First-principles data

* gallium telluride GaTe, sheet: LDA ionization energy 5.11 eV
* cubic Ge1 O3 Zr1 (Pm-3m): PBEsol density 5.183 g/cm³, mean distance to the nearest neighbour 2.209 Å, lattice constant a 4.079 Å, mean distance from the Zr site to its 6 nearest neighbours 2.040 Å
* monoclinic Ge1 O5 Sr1 Ti1 (P2_1/c), biaxial ε_∥ = -1.2%, (001) plane: MACE-MPA-0+D3(BJ) (machine-learned potential) energy relative to the unstrained cell 2.619 meV/atom, mean in-plane stress, positive in tension -2.774 GPa
* trigonal NiAl2 intermetallic (P-3m1), -2.4% uniaxial deformation along [0001]: EAM (force field) energy relative to the unstrained cell 5.322 meV/atom, uniaxial stress, positive in tension -5.370 GPa
* PtTe2 (P-3m1): PBE+D3(BJ) density 10.33 g/cm³, mean distance to the nearest neighbour 2.707 Å, lattice constant a 4.055 Å, lattice constant c 5.086 Å, mean distance from the Te site to its 3 nearest neighbours 2.707 Å; vs expt.: density = 10.16 g/cm³ (moncheite), a = 4.01, c = 5.201 Å (CdI2 type)
* monoclinic Ge10 Si1 Sn1 (Pm), +1.5% shear, axes [001] and [010]: GFN1-xTB (tight binding) density of states within about 0.4 eV of the Fermi level 0.076 states/eV per atom, energy relative to the unstrained cell 0.528 meV/atom, shear stress 0.447 GPa
* Al3GaAs4 (R3m): PBEsol formation energy -0.43 eV/atom
* TiNF (F-43m): PBE+U volume 10.2 Å³/atom